Simulation summary

Q: What does r²SCAN give for an O atom (bonded to 4 Zn; to 3 Zn without the defect; 3.47 Å from the defect) at interstitial H (charge +1; as a hydroxyl; nearest metals Zn at 2.5 Å, Zn at 2.5 Å, In at 2.7 Å, Ga at 2.9 Å and Zn at 3.0 Å) in a-InGaZnO (In:Ga:Zn = 1:3:6) (remark: such values missed their lab check; a learned potential made the glass; the structure isn't a minimum in HSE06)?
A: The ¹⁷O quadrupolar coupling constant C_Q is 2.28 MHz and the electric field gradient asymmetry parameter is 0.42.

Task: estimate the r2SCAN molecular dynamics result for one impact of a neutral 15 eV Ar atom on bare Si(100), with buckled dimers (p(2×2)) (incident along the normal, on a line that passes 1.79 Å from Si at the top and 0.84 Å from Si 1.4 Å below the top, slab at 0 K) (remark: one trajectory, not a mean).
Answer: final kinetic energy E_k of the atoms left behind after a 297 fs simulation 4.97 eV, end-of-run PE gain (after 297 fs) 5.13 eV and energy dissipated by the damping representing the surrounding solid by the end of the 297 fs run 2.07 eV

Task: estimate the r2SCAN + Boltzmann transport result for C54 TiSi2 (Fddd, no. 70) (a shortest, b intermediate, c longest) (remark: this method missed its lab check).
Answer: electrical resistivity due to phonon scattering at 373 K, current along a 13.6 micro-ohm cm, ρ_b(373 K), phonon-limited 15.1 micro-ohm cm, electron-phonon resistivity at 373 K along [001] 15.5 micro-ohm cm and directionally averaged electron-phonon resistivity at 373 K 14.7 micro-ohm cm

Q: What does r²SCAN give for C1 Si1 (P63mc, no. 186) (4H, (0001)[1-100] shear, all other stress components relaxed)?
A: The min. Si-C distance at max. stress (neighbors defined at zero strain) is 1.81 Å and the largest separation of initially neighbouring silicon and carbon atoms at the highest stress reached is 2.05 Å.

Task: estimate the PBE0-D3(BJ)//ωB97X-D3(BJ) result for the formation of the AlH(NCO)⁺/H⁻ ion pair in electron collisions with free AlH2(NCO) molecules (remark: not checked against measurements).
Answer: thermochemical threshold E_th(0 K) 10.20 eV

Q: What does B2GP-PLYP-D3(BJ)//ωB97X-D3(BJ) give for the gas-phase dissociation ZrCpMe2 → ZrMe2 + Cp (remark: not checked against measurements; a ground state's spin is unsure)?
A: The bond dissociation energy (BDE) at 0 K is 4.74 eV.

Q: What does GGA-PBEsol give for tetragonal (P42/nmc) ZrO2:Y with Y at a cation-site fraction of 12.5% and compensating V_O at an O-site fraction of 3.12% (no applied stress, one SQS realization with cell contents Zr28Y4O62)?
A: The mean optical dielectric constant is 5.40.

Q: What does CCSD(T)//ωB97X-D3(BJ) give for the gas-phase electron-impact dissociative ionization CHBrI2 + e⁻ → I⁺ + CHBrI + 2e⁻?
A: The thermochemical threshold E_th(0 K) is 12.14 eV.

Task: estimate the r2SCAN+rVV10 result for an N atom (bonded to 3 F, and to Ru of the surface) of intact adsorbed NF3 on Ru(0001) (clean surface) (surface concentration Γ = 0.99 nm⁻²) (remark: at best metastable, as a reacted form is lower).
Answer: nitrogen–fluorine bond length 1.41 Å, adsorbate–substrate bond distance d(N–Ru) 2.04 Å and height above the topmost non-hydrogen atom of the adsorbate-free surface 2.2 Å

Q: What does one-shot HSE06 on r2SCAN+rVV10 orbitals and geometries give for free-standing HfO2(111) (rhombohedral R3 parent phase, thickness of 5 cation layers) (indices referred to a 5.1 × 5.1 × 5.1 Å cell, 1 F⁻ adsorbed on the positive surface and as many F substituting for O on the negative surface per 44 Å² cell) (remark: not checked against measurements; it may have no barrier to the lower form; only metastable)?
A: The E_surf (mean of both faces, relative to the crystal and free HF and H2O at 0 K) is 0.48 J/m² and the E_rel w.r.t. bulk monoclinic P21/c, HF(g) and H2O(g) at 0 K is 342.5 meV per cation.

Task: estimate the r2SCAN+rVV10 result for the reaction OH* + OctSH → C8H17S* + H2O (OctSH = 1-octanethiol) on amorphous SiO2 with 4.1 OH per nm² (2.90 nm² cell) (remark: not checked against measurements; one patch of a glass that a learned potential made; the slab has a lower form).
Answer: energy change of reaction from isolated reactants to adsorbed products -0.62 eV, energy of the separated products relative to the separated reactants -0.05 eV and desorption energy E_des of the gas-phase product 0.56 eV

Task: estimate the r2SCAN-D4/SMD//B3LYP-D4 result for the conversion of CH3C(O)OOH and SiH2(OH)(SiH2OH) to CH3COOH and SiH2(OH)(OSiH2OH) in an aqueous medium (non-ionized species at 1 mol·L⁻¹ in pure water, solvent not modeled explicitly) (remark: checked against only a few measurements).
Answer: ΔG_rxn at 25 °C -553.9 kJ/mol

Q: What does HSE give for oxygen vacancy, amorphous InGaZnO4, 3 K/ps cooling (averaged over 4 O sites, each coordinated by 1 In, 1 Ga and 1 Zn) (remark: a learned potential made the glass; not checked against measurements)?
A: The minimum single-hop barrier for vacancy migration, q = +2 is 0.62 eV.

Task: estimate the HSE06 on r2SCAN geometries result for an H atom (of a hydroxyl; nearest O at 0.982 and 1.79 Å; its O has In at 2.13 Å (which has 6 O), In at 2.13 Å (5 O)) at interstitial H (charge +1; as a hydroxyl; nearest metals Ga at 2.4 Å, In at 2.7 Å, In at 2.8 Å, Ga at 3.1 Å and Ga at 3.3 Å) in amorphous In-Ga-O with In:Ga = 1:1 (remark: such values missed their lab check, which had only other elements; a learned potential made the glass).
Answer: ²H C_Q 0.239 MHz and electric field gradient asymmetry parameter 0.07

Task: estimate the r2SCAN+rVV10 result for an isolated Ru adatom on graphene.
Answer: d_min(adatom–C) at the saddle point of the lowest-energy hopping path 2.02 Å, transition-state height above the clean surface's topmost atom, for the lowest-barrier hop 2.04 Å, atoms-in-molecules (AIM) charge at the saddle point of the minimum-barrier hop 0.35 e and magnitude of the adatom's Hirshfeld magnetic moment (spin only) at the easiest hop's transition state 1.88 μB

Task: estimate the PBE0-D3(BJ)/SMD//B3LYP-D4 result for SiF2-Si bond cleavage on model Si(100) (edge of a Si10 cage, H caps, etching species: HF, solvent: water) (1 M etchant, 3 more waters treated explicitly, associative channel) (remark: this method missed its lab check).
Answer: Gibbs free energy of the reactant complex relative to the separated reactants at 25 °C 31.9 kJ/mol, ΔG(separated reactants → intermediate adduct) at 25 °C 26.3 kJ/mol, second transition-state free energy at 25 °C for silicon–silicon bond cleavage with 2 hydrogen transfers, referenced to infinitely separated reactants 66.5 kJ/mol and G_rel of the product complex (25 °C, reference: infinitely separated reactants) -47.5 kJ/mol

Task: estimate the HISS result for a near-interface hydrogen interstitial in HfO2/SiO2/strained Si0.75Ge0.25(001) (lattice-matched in plane to Si) (1.6 Å into the amorphous SiO2 from interface 4, the lower (001) face of Si0.75Ge0.25 against SiO2, bonded to 1 O at charge +1, bonded to 1 Si at charge -1, Fermi level at the VBM of Si0.75Ge0.25, against H2 molecules) (remark: one site in one model; probably a metastable form; not checked against measurements).
Answer: defect formation energy E_f for q = -1 2.10 eV

Q: What does r2SCAN-D4//ωB97X-D3(BJ) give for gaseous MoOCl(OEt) (name: chloro(ethoxo)oxomolybdenum) (remark: not checked against measurements)?
A: The vertical IP is 8.15 eV, the adiabatic ionization energy is 7.82 eV, the vertical electron affinity (VEA) is 1.19 eV, the adiabatic electron affinity is 1.35 eV and the vertical detachment energy of the anion is 1.46 eV.

Task: estimate the r2SCAN+rVV10 result for the etch step (*NH)2(*O)SiF + HF(g) + NH3(g) → (*NH)(*O)SiF2 + *NH2 + NH3(g) (HF breaking the Si-N back bond, with NH3 as the proton's relay) on non-crystalline Si2N2O with functional groups at areal densities of 1.7 nm⁻² (NH2), 3.4 nm⁻² (OH) and 3.4 nm⁻² (NH) (Si site with initial bond lengths Si–F 1.59 Å, Si–O 1.64 Å, Si–N 1.69 and 1.71 Å, 1.71 Å bond cleaved, 1.18 nm² cell) (remark: not checked against measurements; its edge-sharing tetrahedra may be unusually reactive; one patch of a glass that a learned potential made; one site of one small amorphous model; the surface is metastable, as it has a lower form).
Answer: energy of the separated products relative to the separated reactants -1.37 eV, reaction energy from separated reactants to adsorbed products -1.77 eV and desorption energy E_des of the volatile product 0.40 eV

Task: estimate the r2SCAN+rVV10 result for Zr(OMe)4 adsorbed on hydroxylated α-Al2O3(0001), with 15.3 bridging OH per nm² (adsorbed as the whole molecule, 0.73 per square nanometre).
Answer: net atoms-in-molecules (Bader) charge on the adsorbate -0.03 e and vacuum level shift ΔE_vac due to adsorption 0.60 eV

Task: estimate the HSE06 + Boltzmann transport with a constant mean free path result for Cu4 Ge2 Hf3 (P-62m, no. 189) (DFT-r2SCAN optimised crystal structure) (remark: not checked against measurements).
Answer: transverse orbital magnetoresistance Δρ/ρ at Bλ = 100 T nm (averaged over three axes) 2.4 %, transverse orbital magnetoresistance Δρ/ρ at Bλ = 1000 T nm (averaged over three axes) 64 %, orbital Δρ_∥/ρ_0 averaged over three axes at Bℓ = 100 T·nm 0.91 % and orbital Δρ_∥/ρ_0 averaged over three axes at Bℓ = 1000 T·nm 13 %

Q: What does r²SCAN give for vacancy-mediated migration of W in Mo1 N1 (Pnma, no. 62) (on the Mo site, paired with a V_Mo, axes b < c < a)?
A: The Q_Bader(W), lowest-energy state is 1.86 e, the μ(W) in the lowest-energy state is 0.0 μB, the defect-induced volume change upon relaxation, lowest-energy state is -4.9 Å3, the minimum W-N distance in the ground state is 2.12 Å and the minimum W-Mo distance in the ground state is 2.59 Å.

Task: estimate the r2SCAN-D4//ωB97X-D3(BJ) result for the gas-phase ion-pair formation e⁻ + GeHMe3 → GeMe3⁺ + H⁻ + e⁻ (remark: not checked against measurements).
Answer: thermochemical threshold E_th(0 K) 9.19 eV

Q: What does scalar-relativistic ωB97M-V give for an isolated pair of neutral Xe and Hf atoms (lowest electronic state found, spin-unrestricted) (remark: unlike r2SCAN's)?
A: The N_α − N_β at R = 0.45 Å is 2, the N_α − N_β at R = 1.3 Å is 0.00, the N_α − N_β at R = 1.5 Å is 2 and the N_α − N_β at R = 1.6 Å is 2.

Q: What does PBEsol on rescaled r2SCAN geometries give for a suspended 1.17 nm diameter [100]-oriented nanowire of Al1 Ru1 (Pm-3m, no. 221) (modeled as a periodic Al12Ru12 cell of 24 atoms) (remark: functionals differ widely on its moments)?
A: The largest atomic moment, m_max is 0.00 μB.

Task: estimate the PBE0-D3(BJ)//ωB97X-D3(BJ) result for the gas-phase dissociation Hf(SiH3)(OMe)3 → Hf(OMe)3 + SiH3 (remark: not checked against measurements).
Answer: bond dissociation energy (BDE) at 0 K 2.85 eV

Task: estimate the CCSD(T)//ωB97X-D3(BJ) result for the gas-phase dissociation HfMeCl2 → HfMeCl + Cl (remark: not checked against measurements; spin-contaminated).
Answer: bond dissociation energy (BDE) at 0 K 5.20 eV

Task: estimate the r2SCAN+rVV10 result for NO adsorbed on bare Cu(111) (coverage 1.14 per nm², intact).
Answer: d_min(N_ads-Cu_surf) 1.97 Å and largest Δd(N-O) on adsorption 0.056 Å

Q: What does PBE0-D3(BJ)/SMD//B3LYP-D4 give for the aqueous cleavage of the B-O bond of B(OH)2-OSi(OH)3 (a cluster model of borosilicate glass) by acetic acid (1 M etchant, 3 more waters treated explicitly, associative channel) (remark: this method missed its lab check)?
A: The Gibbs free energy of the reactant complex relative to the separated reactants at 25 °C is 12.2 kJ/mol, the ΔG‡(TS1) vs. separated reactants (B–O formation + H transfer, 25 °C) is 48.2 kJ/mol, the Gibbs free energy of the first intermediate (adduct) relative to the separated reactants at 25 °C is 43.3 kJ/mol, the Gibbs free energy of the second intermediate (adduct) relative to the separated reactants at 25 °C is 52.5 kJ/mol, the ΔG(separated reactants → B-O cleavage TS3) at 25 °C is 61.7 kJ/mol and the G_rel of the product complex (25 °C, reference: infinitely separated reactants) is 42.9 kJ/mol.

Q: What does ωB97X-D3(BJ) give for the reactant complex of the gas-phase abstraction NbF5 + CH3 → NbF4 + CH3F (doublet)?
A: The S − ΣS(free reactants) at 298 K, 1 bar is -110.2 J/(mol K), the bond length d_Nb–C of the additional bond between the two reacting species is 2.80 Å, the Nb-C Mayer bond order (extra bond between the reactants) is 0.37, the sum of Hirshfeld atomic charges Σq over the fragment from reactant 1 is -0.14 e and the net spin population (α − β) on the first reactant moiety is 0.16.

Q: What does PBEsol (partly with r2SCAN force constants) + T-matrix and Boltzmann transport give for a F substitutional on P in zinc blende GaP (RTA at 300 K, 1×10²⁰ cm⁻³ defects in the +2 charge state, F displaced from the lattice site on relaxation, without phonon–carrier scattering) (remark: the same calculation in r2SCAN missed its lab check on dopants that give free carriers; the defect's scattering is probably a little low)?
A: The phonon frequency at 50% thermal conductivity accumulation is 1.2 THz and the phonon MFP at 50% thermal conductivity accumulation is 430 nm.

Q: What does harmonic transition-state theory on r2SCAN+rVV10//rev-vdW-DF2 give for the reaction Mo(CH3NCH2)(N(CH3)2)3* → Mo(N(CH3)2)3* + CH3NCH2* on Mo(111) (remark: the same calculation in rev-vdW-DF2 missed its lab check on barriers)?
A: The decadic logarithm of the forward rate coefficient in s⁻¹ at 200 °C is 12.1, the decadic logarithm of the forward rate coefficient in s⁻¹ at 300 °C is 12.3, the decadic logarithm of the forward rate coefficient in s⁻¹ at 400 °C is 12.4 and the base-10 logarithm of the per-site reverse rate constant in s⁻¹ at 300 °C and unit coverages is -9.7.